First-principles data

## SrAl₄O₇(001) on Zn₂SnO₄(100) [spinel (110)]
r2SCAN+rVV10 with HSE06 band edges results
hole barrier from SrAl₄O₇ into Zn₂SnO₄: -0.403 eV
electron barrier from Zn₂SnO₄ into SrAl₄O₇: 2.37 eV

## InGaN₂(010) [wurtzite (10-10)] on TmN(100)
r2SCAN+rVV10 with HSE06 band edges results
remark: 4f levels left out
hole barrier from InGaN₂ into TmN: -1.08 eV
electron barrier from TmN into InGaN₂: -0.424 eV

## Fm-3m Xe(100) on Pbcm CaNb2O4(100)
r2SCAN+rVV10 with HSE06 band edges results
hole barrier from Xe into CaNb₂O₄: -4.90 eV
electron barrier from CaNb₂O₄ into Xe: -0.0215 eV

## NaCl(100) on MgGeP₂(001), lattice match 2
r2SCAN+rVV10 with HSE06 band edges results
hole barrier from NaCl into MgGeP₂: -3.69 eV
electron barrier from MgGeP₂ into NaCl: 0.909 eV

## CaF₂(111) on AlP(111)A, lattice match 2
r2SCAN+rVV10 with HSE06 band edges results
hole barrier from CaF₂ into AlP: -5.76 eV
electron barrier from AlP into CaF₂: 1.47 eV

## hexagonal MoS₂(0001) on ZnO(0001)A
r2SCAN+rVV10 with HSE06 band edges results
hole barrier from MoS₂ into ZnO: 0.0283 eV
electron barrier from ZnO into MoS₂: -1.05 eV

## P42/mnm MgF2(100) on R-3m KLuS2(10-11)
r2SCAN+rVV10 with HSE06 band edges results
hole barrier from MgF₂ into KLuS₂: -5.72 eV
electron barrier from KLuS₂ into MgF₂: 0.625 eV

## RbBr(110) on Rb₂HgO₂(001)
r2SCAN+rVV10 with HSE06 band edges results
hole barrier from RbBr into Rb₂HgO₂: -1.66 eV
electron barrier from Rb₂HgO₂ into RbBr: 0.308 eV

## WSe₂(0001) on hexagonal CdSe(0001)A
r2SCAN+rVV10 with HSE06 band edges results
hole barrier from WSe₂ into CdSe: 1.12 eV
electron barrier from CdSe into WSe₂: 1.08 eV

## NaCl(100) on FeSi(100)
r2SCAN+rVV10 with HSE06 band edges results
hole barrier from NaCl into FeSi: -3.83 eV
electron barrier from FeSi into NaCl: 1.40 eV

## P42/mnm MgF2(100) on I41/amd Mg2NF(001)
r2SCAN+rVV10 with HSE06 band edges results
hole barrier from MgF₂ into Mg₂NF: -4.95 eV
electron barrier from Mg₂NF into MgF₂: 1.00 eV

## Cu₂HgSiTe₄(001) on BeSe(110)
r2SCAN+rVV10 with HSE06 band edges results
hole barrier from Cu₂HgSiTe₄ into BeSe: 1.95 eV
electron barrier from BeSe into Cu₂HgSiTe₄: -0.693 eV